Simulation summary

crystal	space group	method	volume [Å³ per atom]
Gd₂MnIn₂Ga₆	No. 123	PBE+U	20.6